At the GGA-PBEsol level, Y5Pd2In4 (Pbam, #55) (r2SCAN cell and atomic positions, with b > a > c) shows a ρ₀λ product along a (constant mean free path approximation) of 28.9 ×10⁻¹⁶ Ω m², a ρ₀λ product along b (constant mean free path approximation) of 40.1 ×10⁻¹⁶ Ω m², a product of bulk resistivity and electron mean free path for current along c, with constant mean free path of 15.1 ×10⁻¹⁶ Ω m² and a ρλ product (constant mean free path, from the direction-averaged conductivity) of 23.9 ×10⁻¹⁶ Ω m².

At the HSE level, molybdenum diarsenide (MoAs2) (C2/m, #12) (r2SCAN-optimized geometry with lattice parameters b < c < a) shows a ρλ product (constant mean free path, from the direction-averaged conductivity) of 37.6 ×10⁻¹⁶ Ω m².

According to GGA-PBEsol, CaIr2Ge2 (I4/mmm) (r2SCAN structure) has a ρ₀λ product along a (constant mean free path approximation) of 22.9 ×10⁻¹⁶ Ω m², a product of bulk resistivity and electron mean free path for current along c, with constant mean free path of 13.9 ×10⁻¹⁶ Ω m² and a ρλ product (constant mean free path, from the direction-averaged conductivity) of 18.9 ×10⁻¹⁶ Ω m².

According to GGA-PBEsol, LaGa6 (P4/nbm, #125) (r2SCAN-relaxed structure) has a ρ₀λ product along a (constant mean free path approximation) of 22.1 ×10⁻¹⁶ Ω m², a product of bulk resistivity and electron mean free path for current along c, with constant mean free path of 48.0 ×10⁻¹⁶ Ω m² and a ρλ product (constant mean free path, from the direction-averaged conductivity) of 27.0 ×10⁻¹⁶ Ω m².

At the r2SCAN+SOC level, Li2PtIn (F-43m, #216) (r2SCAN-relaxed structure) shows a resistivity–mean free path product, constant-λ approximation of 9.71 ×10⁻¹⁶ Ω m².

At the LAK level, Pt5AgSi (P4/mmm, #123) (r2SCAN-relaxed structure) shows a ρ₀λ product along a (constant mean free path approximation) of 8.80 ×10⁻¹⁶ Ω m², a product of bulk resistivity and electron mean free path for current along c, with constant mean free path of 7.95 ×10⁻¹⁶ Ω m² and a ρλ product (constant mean free path, from the direction-averaged conductivity) of 8.50 ×10⁻¹⁶ Ω m².

According to r²SCAN, AuCu3-type YIn3 (Pm-3m, #221) (remark: not checked against measurements) has a resistivity–mean free path product, constant-λ approximation of 11.3 ×10⁻¹⁶ Ω m².

At the HSE level, LaAg2 (Imma, #74) (structure optimized with r2SCAN, axes chosen so that c > b > a) shows a ρ₀λ product along a (constant mean free path approximation) of 13.2 ×10⁻¹⁶ Ω m², a ρ₀λ product along b (constant mean free path approximation) of 18.0 ×10⁻¹⁶ Ω m², a product of bulk resistivity and electron mean free path for current along c, with constant mean free path of 15.7 ×10⁻¹⁶ Ω m² and a ρλ product (constant mean free path, from the direction-averaged conductivity) of 15.4 ×10⁻¹⁶ Ω m².

At the HSE level, LiPd2Sn (Fm-3m, #225) (r2SCAN-relaxed structure) (remark: the lattice has imaginary phonons at 295 K in one or more functionals) shows a resistivity–mean free path product, constant-λ approximation of 8.30 ×10⁻¹⁶ Ω m².

According to LAK, TiCr2 (Fd-3m, #227) (r2SCAN-relaxed structure) has a resistivity–mean free path product, constant-λ approximation of 14.0 ×10⁻¹⁶ Ω m².

At the r2SCAN+SOC level, Li2BaMg2Ge2 (R-3m, #166) (r2SCAN-relaxed structure) (remark: its Fermi surface is small, so slight doping could change this greatly) shows a ρ₀λ product along a (constant mean free path approximation) of 297 ×10⁻¹⁶ Ω m², a product of bulk resistivity and electron mean free path for current along c, with constant mean free path of 302 ×10⁻¹⁶ Ω m² and a ρλ product (constant mean free path, from the direction-averaged conductivity) of 298 ×10⁻¹⁶ Ω m².

At the r²SCAN level, LuPd2Si2 (I4/mmm, #139) (r2SCAN-relaxed structure) shows a ρ₀λ product along a (constant mean free path approximation) of 14.5 ×10⁻¹⁶ Ω m², a product of bulk resistivity and electron mean free path for current along c, with constant mean free path of 7.46 ×10⁻¹⁶ Ω m² and a ρλ product (constant mean free path, from the direction-averaged conductivity) of 11.0 ×10⁻¹⁶ Ω m².